First-principles data

r2SCAN+U predicts that ZrAmCrEuO6 (F-43m) has a volume of 12.7 Å^3/atom.